DFT results

| Crystal | Space group | Theory | Remark | Energy of mixing from InGaAl2P4 and InGaSb2P4 in the Amm2 structure [meV/atom] |
|---|---|---|---|---|
| AlGaInSbP4 | Pm | DFT-HSE06 | doubtful: the cell and its end members may not have kept one structure | 62.73 |